{"formula": "Rh", "sg": "Fm-3m", "case": "cleavage fracture along a (111) sheet of H_i defects, H coverage 8.0 atoms nm⁻² or 1 per 2 primitive 1×1 cells, no net cell charge, cleavage through a 2.19 Å interlayer gap", "xc": "PBEsol on rescaled r2SCAN geometries", "remark": "not checked against measurements", "relaxed W_sep (total for the two surfaces) [J/m2]": 3.92}
{"formula": "F GB diffusion, Σ13 (431)[-111] symmetric tilt boundary in bcc W", "xc": "r2SCAN", "remark": "this method missed its lab check", "energy barrier for interstitial fluorine migration parallel to [-111] [eV]": 0.64, "energy barrier for interstitial fluorine migration parallel to [2-57] [eV]": 2.12}
{"formula": "monoclinic HfO2", "sg": "P21/c", "case": "nearest-neighbor Y_{Hf}–Mg_{Hf} pair, charge 0, spin 1/2, about C1 symmetry, nucleus: Mg with 6 O at 1.98 to 2.30 Å, part of the defect, 2.3 Å from the atom with the most spin", "xc": "DD-PBE0 on HSE06 geometries", "remark": "the isotropic part lacks core polarization", "A_iso(²⁵Mg) [MHz]": 0.71, "b(²⁵Mg) = (A∥ − a)/2 [MHz]": -0.25}
{"formula": "bare β-Ga2O3(010)", "case": "ligand transfer O* + NbF5 → O-NbF4* + F*, which hands F to a top Ga atom (originally bonded to 3 O), 1.37 nm² cell", "xc": "r2SCAN+rVV10", "remark": "not checked against measurements; a higher saddle may lie on the way; includes a rearrangement of the surface; the saddle may be that of another motion; the surface is metastable, as it has a lower form", "reverse barrier [eV]": 0.97}
{"formula": "the second transition state in the aqueous cleavage of the Si-O bond of SiF3-OZr(OH)3 (a cluster model of a silicate of Zr) by HF2⁻", "case": "3 further explicit waters, etchant at 1 mol/L, associative path; at this point: H transfer", "xc": "ωB97M-V/SMD//B3LYP-D4", "Wiberg bond index of the Si–O bond to the leaving group": 0.71, "intrinsic atomic orbital (IAO) charge on the Si center [e]": 2.03, "IAO charge on the leaving O [e]": -0.94}
{"formula": "gas-phase oxidative addition Ru(Me-amd)2(CO) + SiH2Cl2 → Ru(Me-amd)2(SiH2Cl)Cl(CO)", "case": "Me-amd: N,N'-dimethylacetamidinate", "xc": "PW6B95-D3(BJ)//ωB97X-D3(BJ)", "remark": "the same calculation in ωB97M-V missed its lab check on transition metals' reaction enthalpies; a species has a lower, rearranged form; the bond is only partly broken in the product", "enthalpy change from reactants to products at 298 K [kJ/mol]": -44.5}
{"formula": "bare (111)-oriented Al", "case": "band of the antisymmetric C-H stretch of CH3 bonded to N (4 modes per cell) at the reacting site before the step SiMe3* → SiMe2* + Me* (earlier: SiMe3(NMe2) dissociates at its bond to NMe2), A_cell = 1.1 nm²", "xc": "PBEsol", "mean bond distance of the stretching bonds [angstrom]": 1.108}
{"formula": "the reaction Si2H6* → 2 SiH3* on Si-terminated CoSi2(111) precovered with 6.3 CH2CHCH2 per nm²", "case": "1.12 nm² cell", "xc": "harmonic transition-state theory on r2SCAN+rVV10//rev-vdW-DF2", "remark": "the same calculation in rev-vdW-DF2 missed its lab check on clean surfaces' barriers; the surface itself rearranges; the search may have missed a lower arrangement of the layer; no saddle, and the path may rise further", "log₁₀ of the forward rate constant kf (s⁻¹) at 200 °C": -16.2, "log₁₀ of the forward rate constant kf (s⁻¹) at 300 °C": -10.8, "log₁₀ of the forward rate constant kf (s⁻¹) at 400 °C": -7.1, "base-10 logarithm of the reaction probability per incident gas molecule at 300 °C, if not blocked by the layer": -22.9}
{"formula": "SrVO3(001)/Pca2_1-Hf0.5Zr0.5O2(001)/SrVO3(001) heterostructure in short circuit with VO2 electrode termination at both interfaces", "case": "8 cation planes thick, ordered alloy, cubic perovskite SrVO3 strained to fit the film, abrupt single-domain model, polarization counted from cubic fluorite", "xc": "PBEsol on r2SCAN+rVV10 geometries", "remark": "not checked against measurements; the electrode is strained by up to 6.8%; an electrode reconstructed; sensitive to spin", "out-of-plane electric field in the film (negative when opposite to the polarization) [MV/cm]": 2.0}
{"formula": "zinc-blende SiC", "case": "Mn_{Si} defect, 3C polytype, charge -2, spin 5/2, about Td symmetry, nucleus: C with 4 Si at 1.87 to 1.90 Å, 4.78 Å from the atom with the most spin, mean of 12 alike", "xc": "DD-PBE0 on HSE06 geometries", "isotropic ¹³C hyperfine coupling constant [MHz]": 3.05, "¹³C anisotropic hyperfine parameter b (A∥ = a + 2b) [MHz]": 0.28, "local spin population from Voronoi analysis [electrons]": 0.009}
{"formula": "interstitial H near the a-Al2O3/a-SiO2 interface", "case": "z = 3.6 Å into a-SiO2 (z = 0 at interface 1), nearest bonded atoms 1 O at q = +1 and 1 Si at q = -1, εF = ε_VBM of a-Al2O3, μ set by molecular H2", "xc": "HISS", "remark": "one site in one model; not checked against measurements", "ΔHf (q = 0) [eV]": 2.28}
{"formula": "a-InGaZnO4 terminated by OH at an areal density of 6.9 nm⁻²", "case": "band of the Si-O stretch of O bonded to Ga and Si (mixed with the Ga-O stretch of O bonded to Ga and Si; one mode per cell) at the reacting site before the step O-H* + O-SiH2(NHtBu)* → (O)2SiH2* + tBuNH2 (earlier: SiH2(NHtBu)2 binds at O-H and loses NHtBu as tBuNH2), A_cell = 1.2 nm²", "xc": "rev-vdW-DF2", "remark": "not checked against measurements; one small patch, and a learned potential made the glass", "surface-normal component of the infrared intensity per cell [km/mol]": 12}
{"formula": "wurtzite GaN", "case": "nearest-neighbor Va_{Ga}–Zn_{Ga} pair, total spin moment of 1 μB in the +1 charge state and 0 μB in the 0 charge state", "xc": "DD-r2SCAN", "remark": "the same atoms are lower as another defect", "(+1/0) charge transition level above the VBM [eV]": 1.40, "(+1/0) charge transition level below the CBM [eV]": 2.29}
{"formula": "the reaction Si2H6* → 2 SiH3* on Ru(0001) precovered with 5.9 Cl per nm²", "case": "1.02 nm² cell", "xc": "harmonic transition-state theory on r2SCAN+rVV10//rev-vdW-DF2", "remark": "the same calculation in rev-vdW-DF2 missed its lab check on clean surfaces' barriers; the barrier may be too low, as DFT didn't follow the whole path", "log10 of the reverse rate constant in s⁻¹ at 300 °C, per site at unit coverages": -0.6, "base-10 logarithm of the reaction probability per incident gas molecule at 300 °C, if not blocked by the layer": 0.0}
{"formula": "titanium aluminum carbide (Ti2AlC)", "sg": "P63/mmc", "case": "helium trapped by the carbon vacancy, He coordinated by 3 Ti", "xc": "r2SCAN", "remark": "rough, from a coarse k-mesh", "defect relaxation volume [Å3]": -0.4}
{"formula": "wurtzite ZnO", "sg": "P63mc", "case": "C_{O} defect, total spin moment of 2 μB in the 0 charge state and 1 μB in the -1 charge state", "xc": "DD-r2SCAN", "remark": "such values missed their lab check", "emission bandwidth at 0 K for hole capture by a center of charge -1 [eV]": 0.39}
{"formula": "bare (010) surface of NiSi (space group Pnma, b < a and b < c)", "case": "N atom (bonded to 2 C and Hf) of intact adsorbed HfCp(NMe2)3, surface coverage 0.44 nm⁻²", "xc": "r2SCAN on r2SCAN+rVV10 geometries", "remark": "the thin slab distorts; the surface is metastable, as it has a lower form", "Bader effective charge of nitrogen in the ground state [e]": -1.29, "QTAIM charge of N in the presence of the core hole, including the hole's charge [e]": -1.20, "Bader electrons gained by the adsorbate upon core-hole creation (overestimates the charge transfer)": 0.47}
{"formula": "one Zr adatom on bare α-quartz SiO2(0001) with a siloxane-closed (Si–O–Si) termination", "xc": "HSE06//r2SCAN+rVV10", "remark": "the same calculation in r2SCAN+rVV10 missed its lab check on barriers", "hopping barrier along the easiest diffusion direction [eV]": 0.016, "activation energy for adatom hopping in the second easiest direction [eV]": 0.043}
{"formula": "orthorhombic Hf0.5Zr0.5O2 sandwiched between two TiN(111) electrodes with 5.6 extra O/nm²", "case": "added Cl atom (bonded to 3 Ti at 2.45 to 2.50 Å and 2 Hf at 2.57 to 2.62 Å; 1.5 Å into the orthorhombic Hf0.5Zr0.5O2 from the electrode's outer plane that the polarization points towards) at interstitial Cl (1.5 Å into the orthorhombic Hf0.5Zr0.5O2 from the electrode's outer plane that the polarization points towards) in a stack", "xc": "LAK ΔSCF on r2SCAN geometries", "remark": "atoms' shifts narrowly missed their lab check; one small model of the interface; the oxide has a head-to-head domain wall; includes a wider rearrangement of the stack; atoms move off their sites; the oxide's binding energies are probably too high", "Cl 2p3/2 CEBE (zero at EF, scale calibrated to one measured line) [eV]": 201.74}
{"formula": "reaction Sc(MeCp)3(g) + 3 SiH2I2(g) → ScSi(s) + 3 cyclo[C(CH2)CHCHCHCH](g) + 2 SiHI3(g) + 7/2 H2(g)", "xc": "rev-vdW-DF2", "remark": "this method missed its lab check, putting depositions too far uphill", "reaction energy (electronic) [eV]": 5.36, "reaction free energy at 200 °C with each gas at 1 bar [eV]": 2.02, "reaction free energy at 300 °C with each gas at 1 bar [eV]": 1.44, "reaction free energy at 400 °C with each gas at 1 bar [eV]": 0.85}
{"formula": "rutile TiO2", "sg": "P42/mnm", "case": "Mo_{Ti} defect, net magnetization 2 μB (q = 0), 3 μB (q = -1), metastable geometry for q = 0", "xc": "DD-r2SCAN", "remark": "the carrier changes its orbital on the way; depends on the cell's size; the host also self-traps holes; such barriers missed their lab check, and real ones can be far lower", "Marcus barrier for valence-band hole capture by the -1 charge state [eV]": 1.55}
{"formula": "PtAl2 intermetallic", "sg": "Fm-3m", "case": "fluorite lattice, [100] tensile loading under constant 4 GPa hydrostatic confinement, all other strains free to relax, stress and strain as increments from the hydrostatic preload", "xc": "r2SCAN", "remark": "past the first instability in r2SCAN", "strain perpendicular to both the pulling direction and [010] at 10% axial extension [%]": -3.8, "strain perpendicular to both the pulling direction and [010] at 12.5% axial extension [%]": -4.8, "strain perpendicular to both the pulling direction and [010] at 15% axial extension [%]": -5.6, "strain perpendicular to both the pulling direction and [010] at 17.5% axial extension [%]": -6.5, "strain perpendicular to both the pulling direction and [010] at 20% axial extension [%]": -7.3, "strain perpendicular to both the pulling direction and [010] at 22.5% axial extension [%]": -8.0}
{"formula": "amorphous HfO2/amorphous In3GaZn2O8 heterostructure", "case": "Hf atom (bonded to 6 O at 1.95 to 2.42 Å; 2.2 Å from the defect's centre; 5.0 Å into the amorphous HfO2 from the other interface) at an O vacancy (charge +2; 5.5 Å into the amorphous HfO2 from the interface) in a stack", "xc": "PBEsol ΔSCF on HSE06 geometries", "remark": "atoms' shifts narrowly missed their lab check; one small model of the interface; includes a wider rearrangement of the stack; atoms move off their sites; the frozen core made Hf's shifts 21% too large in test molecules", "Hf 4f chemical shift from the average binding energy in the bulk-like region of the amorphous HfO2 in the absence of the defect [eV]": 0.13, "ΔE_init(Hf 4f) relative to the mean binding energy inside defect-free a-HfO2 [eV]": 0.09, "total minus initial-state Hf 4f BE shift, both measured from the mean line inside the amorphous HfO2 with the defect absent [eV]": 0.04}
{"formula": "adsorbate-free Ta (110) facet", "case": "Cl atom (bonded to 3 Ta of the surface; one of 5 alike) of reacted Si2Cl6 (split into ClSi (on Ta), 5 × Cl (on Ta) and Si (on Ta)), surface coverage 0.81 nm⁻²", "xc": "r2SCAN+rVV10", "remark": "other products may be lower", "smallest r(Cl–Ta) to a substrate atom [angstrom]": 2.52, "d_max(Cl–Ta_surf) [angstrom]": 2.68, "z coordinate relative to the highest non-hydrogen atom of the slab without adsorbate [angstrom]": 1.9}
{"formula": "monoclinic ZrO2", "case": "Ir_{Zr} defect, charge -2, spin 1/2, about C1 symmetry, nucleus: O with 1 Ir at 1.93 Å and 2 Zr at 2.03 to 2.14 Å, 1.93 Å from the atom with the most spin", "xc": "HSE06", "remark": "this charge is never the stable one", "smallest-magnitude principal value of the ¹⁷O hyperfine tensor [MHz]": 10.5, "intermediate-magnitude principal value of the ¹⁷O hyperfine tensor [MHz]": 12.9, "largest-magnitude principal value of the ¹⁷O hyperfine tensor [MHz]": -34.8, "core contribution to the ¹⁷O Fermi contact term [MHz]": 11.5}
{"formula": "CH2NCCH* → CHCN* + CH2* on the Al/Cu-terminated θ-CuAl2(101) surface", "xc": "rev-vdW-DF2", "remark": "not checked against measurements", "ΔEr (each adsorbed species calculated separately) [eV]": -0.53}
{"formula": "V_O carrying 2 extra H atoms near the HfO2/Si(001) heterointerface", "case": "2.7 Å into the amorphous HfO2 from interface 1, the upper (001) face of silicon against HfO2", "xc": "r2SCAN", "remark": "one site in one model; a nearby site is lower; a lower state of another sort isn't counted; a lower structure may be missing; not checked against measurements", "energy required to remove 2 H as free atoms, with the charge staying at +2 [eV]": 5.05, "Eb(2 H), free-atom reference, positive if bound, EF at EV(Si) [eV]": 5.05, "E_bind (positive = bound) referenced to 2 H atoms in vacuum, EF = (E_VBM + E_CBM)/2 of Si [eV]": 5.05, "binding energy w.r.t. 2 gas-phase H atoms (positive when bound), Fermi level at the conduction band edge of Si [eV]": 5.32}
{"formula": "gaseous TeCl(NEt2)", "case": "name: chloro(diethylamido)tellurium", "xc": "binary-encounter-Bethe (BEB) theory on Hartree-Fock orbitals with an ωB97M-V threshold", "remark": "not checked against measurements", "electron-impact total ionization cross section (TICS) at 70 eV [Å²]": 20.5, "electron-impact total ionization cross section (TICS) at 100 eV [Å²]": 19.7, "electron-impact total ionization cross section (TICS) at 200 eV [Å²]": 15.3, "electron-impact total ionization cross section (TICS) at 500 eV [Å²]": 8.83, "electron-impact total ionization cross section (TICS) at 1000 eV [Å²]": 5.31}
{"formula": "indium zinc oxide (amorphous, 1 In per 2 Zn)", "case": "Zn atom (bonded to 4 O; 2.50 Å from the defect) at interstitial H (charge +1; as a hydroxyl; nearest metals Zn at 2.3 Å, Zn at 2.5 Å, In at 2.7 Å, In at 2.7 Å and In at 2.7 Å)", "xc": "r2SCAN", "remark": "such values missed their lab check; a learned potential made the glass", "zinc-67 quadrupolar coupling C_Q [MHz]": -10.7, "electric field gradient asymmetry parameter": 0.65}
{"formula": "c-In2O3", "case": "nearest-neighbor Zn_{In}–Sn_{In} pair, charge +1, spin 1/2, on the In site with 6 O at a mean 2.19 Å and the In site with 6 O at a mean 2.19 Å, about C1 symmetry, nucleus: O with 4 In at 2.15 to 2.29 Å, 2.66 Å from the atom with the most spin", "xc": "r2SCAN on HSE06 geometries", "remark": "a lower, rearranged state exists", "¹⁷O quadrupole coupling constant [MHz]": -1.36, "local spin population from Voronoi analysis [electrons]": 0.120}
{"formula": "a shorted capacitor of polar (Pca21) ZrO2 (001) between W(110) electrodes", "case": "8 cation planes thick, bcc W strained to fit the film, abrupt single-domain model, polarization counted from cubic fluorite, with 1 O added for each outermost cation at its top interface, polarized away from the top interface", "xc": "PBEsol on r2SCAN+rVV10 geometries", "remark": "not checked against measurements", "change in the top electron barrier on going from the stoichiometric to the off-stoichiometric interface [eV]": 0.28}
{"formula": "SiHCl3* → SiHCl2* + Cl* on Br-precovered, Si-terminated TaSi2(10-12) (7.9 Br/nm²)", "case": "lateral cell area: 1.53 nm²", "xc": "harmonic transition-state theory on optB88-vdW//rev-vdW-DF2", "remark": "the same calculation in rev-vdW-DF2 missed its lab check on clean surfaces' barriers; the layer has a lower arrangement that the search missed; the surface itself rearranges; the layer rearranges into a higher form than its reference, and a lower one may exist; may include a further rebuilding of the surface; only an estimate, as no saddle converged", "base-10 logarithm of the reaction probability per incident gas molecule at 300 °C, if not blocked by the layer": -22.3}